Simulation summary

- (211) ZrWMo surface (space group #74): r2SCAN meta-GGA electron work function 3.92 eV
- CaMgS₂ (space group #166): r²SCAN+rVV10 crystallographic density Dx 2.66 g/cm3, formation energy with respect to competing phases 27 meV/atom, cohesive energy 4.61 eV atom⁻¹